Simulation summary

Formula  Case  Method  Theoretical band gap (at the transition state) [eV]
wurtzite AlN with La on 8.33% of the cation sites  (0001) film at -2% biaxial strain, one quasi-random Al44La4N48 cell, lowest unconstrained path found for polarization reversal in 48 formula units  HSE06 on r²SCAN+rVV10 geometries  4.27